When CrFeRhGe (#216) is calculated with DFT-PBEsol (remark: without LO-TO splitting), the top zone-centre optical mode is 230 1/cm.